Compound, Space group, Case, Theory, Remark, Result
As1 Ga1, -, "uniaxially strained by +4.5% along [001], zero transverse strain", SCAN, -, strain energy 17.06 meV per atom; tension-positive uniaxial stress 5.080 GPa
delafossite YCuO2, R-3m, -1% uniaxial strain along [11-20], LDA, -, strain energy 0.784 meV per atom; tension-positive uniaxial stress -1.599 GPa
3R-LaCuO2, -, +2% uniaxial strain parallel to [11-20], MACE-MPA-0 (machine-learned potential), -, strain energy 2.594 meV per atom; tension-positive uniaxial stress 2.254 GPa
pyrite-type SiN2, -, +1.5% uniaxial strain parallel to [110], PBEsol, -, strain energy 3.944 meV per atom; tension-positive uniaxial stress 11.39 GPa
Mg1 Se1, "R3m, rhombohedral", +1% uniaxial strain parallel to [1-100], SCAN+rVV10, -, strain energy 0.360 meV per atom; tension-positive uniaxial stress 0.483 GPa
Cd2 Cs2 Sn1 Te4, "C2/m, monoclinic", "uniaxially strained by -3% along [100], zero transverse strain", r2SCAN, -, strain energy 4.553 meV per atom; tension-positive uniaxial stress -1.291 GPa
O4 Si1 Ti1, "Cmmm, orthorhombic", +1.5% shear deformation between [010] and [001], PBEsol, -, strain energy 0.787 meV per atom; shear stress component 1.843 GPa
Cd1 Mg1 S4 Zn2, "I-42m, tetragonal", +1.5% uniaxial strain parallel to [110], r2SCAN, -, strain energy 1.097 meV per atom; tension-positive uniaxial stress 1.075 GPa
MnCo2Sn3, Cmmm, "+2% biaxial strain in the (100) plane, other dimensions held", r2SCAN, "doubtful: the cells may be in different spin or electronic states, so their differences needn't come from the stated change", strain energy 2.405 meV per atom; avg. in-plane stress (+ = tension) 0.971 GPa
o-HfO2, "Pca21, orthorhombic", -2% uniaxial strain parallel to [010], PBEsol, -, strain energy 4.560 meV per atom; tension-positive uniaxial stress -6.353 GPa
Ge, P43212, +3% biaxial strain in the (001) plane, LAK, -, strain energy 17.66 meV per atom; avg. in-plane stress (+ = tension) 3.961 GPa
Ir1 Sn1 Te1, "P21/c, monoclinic", (001) in-plane biaxial strain of -1.5%, PET-OMat-S (machine-learned potential), -, strain energy 7.629 meV per atom; avg. in-plane stress (+ = tension) -3.707 GPa
K1 O3 Ta1, "Pm-3m, cubic", +0.5% uniaxial strain parallel to [110], PBEsol, -, strain energy 0.248 meV per atom; tension-positive uniaxial stress 1.421 GPa
Ag1 In1 Se2, "R-3m, rhombohedral", "(11-20) plane strained biaxially by +1.5%, remaining dimensions unchanged", HSE06, -, strain energy 4.127 meV per atom; avg. in-plane stress (+ = tension) 1.844 GPa
Cu2O, Pn-3m, "+3% biaxial strain in the (111) plane, other dimensions held", PET-MAD-S 1.6 (machine-learned potential), -, strain energy 17.57 meV per atom; avg. in-plane stress (+ = tension) 6.939 GPa
Fr1 I2 K1, "R-3m, rhombohedral", (0001) in-plane biaxial strain of +3%, PET-MAD-S 1.6 (machine-learned potential), -, strain energy 3.133 meV per atom; avg. in-plane stress (+ = tension) 0.227 GPa
AlSiP, P3m1, "-4.5% biaxial strain in the (0001) plane, other dimensions held", PET-MAD-S 1.6+D3(BJ) (machine-learned potential), -, strain energy 59.31 meV per atom; avg. in-plane stress (+ = tension) -11.60 GPa
In2 N4 Sc1 Y1, "P4mm, tetragonal", "(001) plane strained biaxially by +2%, remaining dimensions unchanged", PBEsol, -, strain energy 11.79 meV per atom; avg. in-plane stress (+ = tension) 7.012 GPa
Ag3 As11, "Cm, monoclinic", (001) in-plane biaxial strain of -2%, PBEsol, -, strain energy 4.373 meV per atom
Al1 As1 In2 P2, "P3m1, trigonal", "(0001) plane strained biaxially by +1%, remaining dimensions unchanged", PET-OMat-S (machine-learned potential), -, strain energy 2.385 meV per atom; avg. in-plane stress (+ = tension) 1.455 GPa
zinc-blende BeS, -, +1% uniaxial strain parallel to [110], PBEsol, -, strain energy 0.708 meV per atom; tension-positive uniaxial stress 1.637 GPa
Hf1 I6 Ru1, "P-31m, trigonal", (0001) in-plane biaxial strain of -1.5%, LDA, -, strain energy 1.499 meV per atom; avg. in-plane stress (+ = tension) -0.514 GPa
4H-ZnS, -, -2.4% uniaxial strain parallel to [11-20], AM05, -, strain energy 3.512 meV per atom; tension-positive uniaxial stress -2.373 GPa
Ag1 B1 C4 N4, "P-43m, cubic", -3% uniaxial strain parallel to [001], r2SCAN, -, strain energy 0.249 meV per atom; tension-positive uniaxial stress -0.135 GPa